{"formula": "Rb₃MgH₅", "sg": "I4/mcm", "case": "Au_Mg defect, 1 in 4", "xc": "PBEsol", "total magnetic moment per cell [Bohr magnetons]": 1, "largest local magnetic moment (spin contribution) [Bohr magnetons]": 0.093}
{"formula": "6H-barium ruthenate", "sg": "P6₃/mmc", "case": "Cu_Ru defect (site 2 of 2), 1 in 6", "xc": "r2SCAN", "remark": "doubtful", "total magnetic moment per cell [Bohr magnetons]": 0.839, "largest local magnetic moment (spin contribution) [Bohr magnetons]": 1.547}